Calculations on MgCu2SnSe3Te (space group Cm) with DFT-PBEsol yield a volume of 24.9 Å³ per atom. With DFT-PBEsol, we obtain for ordered Ga₀.₅Al₀.₅N (space group P3m1, #156) a lowest ω_opt(Γ) (< 0 if imaginary) of 181.2 cm^-1 and an in-plane (⊥ c) lattice thermal conductivity at 300 K of 198.6 W/(m K). With PET-OMat-S (machine-learned potential), we obtain for Ga₂AlPSb₂ (space group P3m1, #156) (+0.75% [11̄00] uniaxial strain) a volume of 27.1 Å³ per atom. Calculations on aluminium arsenate (space group I4₁/amd, #141) with DFT-HSE06 (remark: doubtful) yield a hole effective mass (harmonic mean over directions) of 1.542 mₑ.